## LiNbO3-type magnesium metastannate, Li dopant on a Mg site (Li_Mg), in the growth that favours it most
r²SCAN with HSE06 band edges results
remark: further charges may be stable
formation energy with Fermi level in mid gap: 1.26 eV

## hexagonal lanthanum sesquioxide, N–Zr defect pair (N_O–Zr_La)
hybrid DFT (HSE06) results
remark: the host may rearrange around N_O(+2)
binding energy (positive if they attract) (N_O(+2) + Zr_La(+1) → N_O–Zr_La(+3)): 0.57 eV